r2SCAN run on regular near-interface Si-Si bond in SiO2/Si(001) after H addition (model 3), in the silicon, 1.6 Å away from interface 1 (remark: one site in one model; shallow levels aren't counted; the passivant doesn't stay bonded at the defect; the defect moves or rebonds away from this site) finished: equilibrium trap charge state with E_F at E_v of Si = 1 e, q(E_F = E_C), Si = 0.00 e